Calculated properties

| Formula | Symmetry | System | Functional | Remark | Result |
|---|---|---|---|---|---|
| cubic RuAl | Pm3̄m | Mn substituting for Al at the (112) antiphase boundary, shift vector 1/2[111̄], laterally offset from the ideal fault structure | r2SCAN meta-GGA | not checked against measurements | ΔE_seg (site adjacent to the fault plane, nearest position, negative = segregation favored) -0.208 eV |
| cubic CdTe | F4̄3m | S_Te at the (111) intrinsic stacking fault, charge state 0 | r2SCAN meta-GGA | not checked against measurements | ΔE_seg (site adjacent to the fault plane, nearest position, negative = segregation favored) -0.001 eV; segregation energy at the lowest-energy site near the fault (negative = bound) -0.002 eV; change in fault energy per 1% of sites, estimated for a dilute random solid solution -0.1 mJ/m² |
| hexagonal ZnO | P6₃mc | Cd substituting for Zn at an IDB*-type inversion domain boundary on (101̄0), charge state 0 | r2SCAN meta-GGA | not checked against measurements | ΔE_seg (site adjacent to the fault plane, nearest position, negative = segregation favored) -0.032 eV |
| cubic Ta | Im3̄m | substitutional Ge solute on the Ta site at a coherent (112) twin boundary, laterally displaced from the ideal structure | r2SCAN meta-GGA | not checked against measurements | ΔE_seg (site adjacent to the fault plane, nearest position, negative = segregation favored) -0.137 eV |